First-principles data

* fluorinated rutile SnO2(110), with 9.3 F per nm², reaction Sn* + 4 F* + 2 NMe3(g) → Sn vacancy + SnF4(NMe3)2(g) at a top Sn atom (originally bonded to 5 O and 1 F), 1.29 nm² cell: rev-vdW-DF2//r2SCAN+rVV10 (remark: not checked against measurements; sensitive to the slab's thickness) overall reaction energy per atom removed 2.05 eV
* pre-reaction complex of the gas-phase protolysis WO$_2$(CH$_3$O)Cl + CH$_3$OH → WO$_2$(CH$_3$O)$_2$ + HCl, calculated as a singlet: ωB97M-V//ωB97X-D3(BJ) (remark: not checked against measurements) enthalpy at 298 K relative to the separated reactants -55.4 kJ/mol
* the aqueous equilibrium [Bi(C2H6O7P2)(H2O)6]⁺ ⇌ [Bi(C2H5O7P2)(H2O)4] + 2 H2O + H⁺, ligand, in any protonation state: 1-hydroxyethane-1,1-diphosphonate: ωB97M-V/C-PCM//B3LYP-D4 with no outer waters and a literature proton hydration energy (remark: the same calculation in ωB97M-V/SMD missed its lab check) pKa at 25 °C -4.8
* OH-terminated α-cristobalite SiO$_2$(101) with 4.9 OH nm⁻² as single silanols, reaction O-AlMe(OiPr)* + H2O → O-AlMe(OH)* + iPrOH (co-reactant's ligand exchange; following O-H* + AlMe2(OiPr) → O-AlMe(OiPr)* + CH4; the grafted Al is bonded to one O and one OH of the surface), 1.63 nm² supercell: r2SCAN+rVV10 zero-point correction to the activation barrier (from the adsorbed state) -0.13 eV, zero-point correction to the transition-state energy (relative to the separated reactants) -0.02 eV, zero-point correction to the reaction energy (from the separated reactants to the separated products) 0.07 eV
* clean (111) surface of Cu, reaction C5H5* + H* → CpH (ligand's removal by adsorbed hydrogen; following CpH → C5H5* + H*), 0.88 nm² surface cell: RPBE//r2SCAN+rVV10 (remark: not checked against measurements) reaction energy (to the separated products) -0.48 eV, reaction energy (to the adsorbed products, before desorption) 0.28 eV, desorption energy of the gaseous product -0.75 eV
* the reaction Mo(CH2CHCH2)Cp(CO)2* → Mo(CH2CHCH2)(CO)2* + (Cp)* on Mo(321) precovered with 1.8 (Cp) per nm², 1.67 nm² cell: harmonic transition-state theory on r2SCAN+rVV10//rev-vdW-DF2 (remark: the same calculation in rev-vdW-DF2 missed its lab check on clean surfaces' barriers; the barrier may be far too high, as the path may not begin at the reactant's lowest pose; a lower path, on which other bonds change too, may exist; only an estimate, as no saddle converged; may be too fast, as any rise to the separated fragments isn't counted) log10 of the reaction probability per collision from the gas (300 °C, if the layer doesn't block it) 0.0
* MgO (Fm-3m), Rh on Mg's site, net spin 1 μB at charge 0 and 2 μB at charge -1: HISS mass-weighted displacement ΔQ between the charge states (0/-1) 1.60 amu^½ Å, largest displacement of an atom between the charge states (0/-1) 0.16 Å
* luzonite-type Ga$_{0.75}$Al$_{0.25}$As, Ba$_{Ga}$, ordered alloy: DD-RSH-CAM distance from the Ba atom to its nearest neighbour, As (charge +1) 2.88 Å, displacement of the Ba atom from the lattice site (charge +1) 1.06 Å, distance from the Ba atom to its nearest neighbour, As (charge 0) 2.94 Å, displacement of the Ba atom from the lattice site (charge 0) 0.94 Å, distance from the Ba atom to its nearest neighbour, As (charge -1) 2.96 Å, displacement of the Ba atom from the lattice site (charge -1) 0.73 Å
* tantalum nitride (P$\bar{6}$2m), vacancy-mediated In diffusion, on the Ta sublattice, in a pair with one Ta vacancy: PBEsol on r2SCAN geometries (remark: not checked against measurements; activation energies built on it missed their lab check) migration barrier (within the (001) plane) 4.58 eV, upper bound on the migration barrier (in all three dimensions) 6.10 eV, top of the highest hop in which the guest moves (above the lowest guest-vacancy pair) 0.80 eV
* rutile titanium dioxide, N$_{i}$: r²SCAN Bader charge of the N atom (defect charge +5) 0.84 e
* regular Si-O bond near the interface of HfO2/nitrided SiO2 on Si(001), 1.4 Å into the amorphous SiO2 from interface 2, the first interface of SiO2 with HfO2, total charge 0, reaction: Si-O + H2 → Si-H + H-O: r²SCAN (remark: one path at one site in one model; an end point may not be fully relaxed; not checked against measurements) energy of the transition state relative to the neutral site alone and H2 in the gas 2.23 eV, energy of the final state relative to the neutral site alone and H2 in the gas 1.72 eV
* CH$_2$CHCH$_2$(ads) → CH$_2$CHCH(ads) + H(ads) on Ni-terminated δ-Ni$_2$Si(100) (axes b < a < c), Si-precovered at 11.5 nm⁻², surface cell area 1.05 nm²: harmonic transition-state theory on r2SCAN+rVV10//rev-vdW-DF2 (remark: the same calculation in rev-vdW-DF2 missed its lab check on clean surfaces' barriers; the surface itself rearranges; the layer rearranges into a higher form than its reference, and a lower one may exist; the barrier may be too high, as the path starts above the reactants' lowest state) log10 of the backward rate constant in s⁻¹ (300 °C, per site at unit coverages) 2.4
* β-Si$_3$N$_4$(0001) surface with 6.0 NH$_2$ groups and 6.0 NH groups per nm², etch step (*N)2(*NH)SiH + HF(g) → (*N)2SiHF···*NH2 (HF adding across the Si-N back bond (to *NH)), 1.50 nm² surface cell: r2SCAN+rVV10 (remark: not checked against measurements) adsorption energy before reaction (negative if bound) -0.83 eV
* capacitor stack at 0 V (film: wurtzite Zn$_{0.67}$Mg$_{0.33}$O (0001), both electrodes: Zr-terminated ZrB$_2$ (0001)), 8 cation layers, ordered alloy with the minority cation in zigzag chains, AlB$_2$-structure ZrB$_2$ electrodes strained to the film's in-plane lattice, single domain: PBEsol with a finer k-mesh on r2SCAN+rVV10 geometries (remark: the same calculation in r2SCAN+rVV10 missed its lab check; an interface reacted; sensitive to the k-mesh; carriers spilled into the film in r2SCAN+rVV10, so barriers and fields reflect a pinned band edge, not the interface; includes any change in the interface's bonding) change in the electron barrier on polarization switching (pointing away from the electrode minus toward it) -0.46 eV
* In-Ga-Zn oxide (amorphous, 1:4:1 metal atomic ratio), O atom (bonded to 1 In, 2 Ga and 1 Zn; to 1 In, 1 Ga and 1 Zn without the defect; 2.57 Å from the defect) at interstitial H (charge -1; as H on metal; nearest metals Ga at 1.8 Å, In at 1.9 Å, Ga at 2.2 Å, Ga at 3.2 Å and Ga at 3.3 Å): r²SCAN (remark: such values missed their lab check; a learned potential made the glass; usually not the lowest form at this charge; includes a lasting rearrangement of the glass) quadrupole coupling C_Q of ¹⁷O -2.95 MHz, field-gradient asymmetry η 0.30
* Pca2_1 Hf$_{0.5}$Zr$_{0.5}$O$_2$ (101) slab in vacuum (8 cation layers), polar c axis, alternating Hf and Zr planes, 3 O adsorbed as peroxide on each surface per 37 Å² cell: one-shot HSE06 on r2SCAN+rVV10 orbitals and geometries (remark: not checked against measurements; the k-mesh can miss a band edge) ionisation energy (polarization's positive face) 6.35 eV, ionisation energy (polarization's negative face) 8.26 eV, electron affinity (polarization's positive face) 2.98 eV, electron affinity (polarization's negative face) 4.89 eV, calculated band gap (counting any surface states) 3.37 eV